K1 O7 Sb1 Zn4 (P63mc) | HSE | calculated VBM–CBM gap: 2.88 eV